First-principles data

Task: estimate the PBE result for TiVO4 (space group P21/c) (-1.6% [100] uniaxial strain).
Answer: unit-cell edge length a 5.369 angstrom, cell parameter along the b axis 4.660 angstrom, cell parameter along the c axis 5.426 angstrom, crystal density 4.382 g cm⁻³, average nearest-neighbor distance 1.924 angstrom and minimum distance from O to its nearest neighbors 1.909 angstrom

Q: What does PBEsol give for Si7C (space group P-43m) (under biaxial strain of +0.8% in the (111) plane)?
A: The unit-cell edge length a is 5.183 angstrom, the crystal density is 2.488 g cm⁻³, the average nearest-neighbor distance is 2.127 angstrom, the minimum distance from Si to its nearest neighbors is 2.003 angstrom, the maximum first-shell bond length around silicon is 2.337 angstrom and the perpendicular strain ε⊥ along the (111) normal is -0.379 %.